At the r2SCAN+rVV10 level, KAs2Se4 (P-1, No. 2) shows a K 3p electron count per atom (filled states) of 6.0, a potassium 3p band centre (filled states only, valence band top at zero) of -13.73 eV, an As 4s electron count per atom (filled states) of 1.8, an arsenic 4s band centre (filled states only, valence band top at zero) of -10.37 eV, an As 4p electron count per atom (filled states) of 2.8 and a Se 4p electron count per atom (filled states) of 4.4.
At the r2SCAN level, HfPd9Al2 (P4/mmm, No. 123) shows a main component Vzz of the EFG tensor at Hf of -0.36 ×10²¹ V/m², a ηQ(Hf) of 0.00, a Hf quadrupolar coupling constant CQ (absolute value) of 29.0 MHz, a highest zero-field quadrupole resonance frequency of the Hf nuclei of 6.21 MHz, a main component Vzz of the EFG tensor at Al of 0.04 ×10²¹ V/m² and a ηQ(Al) of 0.00.
At the r2SCAN level, the 99Ru Mössbauer spectrum of Ta6VRu5 (Cmmm) shows a mean IS (vs. metallic Ru) of 0.01 mm/s.
At the r2SCAN level, Cs4La3PuO8 (R-3m, No. 166) shows a hull distance of 17 meV/atom, a cohesive energy per atom of 5.29 eV per atom, a mass per unit volume of 6.56 g/cm³ and a formation energy per atom including spin-orbit coupling of -2.752 eV per atom.
At the r2SCAN level, SrHfCu4Al2 (P-6m2, No. 187) shows a 400–700 nm absorption cross section per volume of a sphere in water in the small-particle limit of 20 μm²/μm³ and a 700–1350 nm absorption cross section per volume of a sphere in water in the small-particle limit of 7.0 μm²/μm³.
At the r2SCAN level, Ni3PtCu3 (P63/m, No. 176) shows a free-carrier plasma frequency of 4.34 eV, a √⟨v_F²⟩ of 3.16 ×10⁵ m/s, an interconnect figure of merit ρλ of 11.5 ×10⁻¹⁶ Ω m², a lowest Drude plasma frequency of 4.26 eV, a maximum plasma energy ħω_p of 4.38 eV and a ρ0λ along the best axis of 11.3 ×10⁻¹⁶ Ω m².
According to r2SCAN+U shifted to the HSE06 gap, Fe8O9 (P-1) has a refractive index at 589 nm at 23° to the c axis of 2.34, a refractive index at 589 nm for light polarized at 37° to b of 2.50 and a RI at 589 nm (vibration direction 4° from a) of 2.92.
According to r2SCAN, Nb13V3 (Amm2, No. 38) has an average QTAIM charge of Nb of -0.04 e and an average QTAIM charge of V of 0.18 e.
At the r2SCAN level, V2Ir3Zn (P4/mmm, No. 123) shows a V–Ir nearest-neighbor distance of 2.57 Å and an Ir–Zn nearest-neighbor distance of 2.67 Å.
At the r2SCAN level, Hf4Rh12P (Im-3m, No. 229) shows an ε′(633 nm) of 13 and an imaginary part of the dielectric function at 633 nm of 20.
According to r2SCAN with spin–orbit coupling, NaAgCa2Br6 (R3, No. 146) has a VB spin splitting of 21 meV and a spin-orbit-induced spin splitting in the conduction band of 0.00 meV.
According to r2SCAN, RaSrInSbO6 (F-43m, No. 216) has a mean Bader atomic volume of radium of 23.6 Å3, a mean Bader atomic volume of strontium of 17.5 Å3, a mean Bader atomic volume of indium of 10.9 Å3, a mean Bader atomic volume of antimony of 8.6 Å3 and a mean Bader atomic volume of oxygen of 13.5 Å3.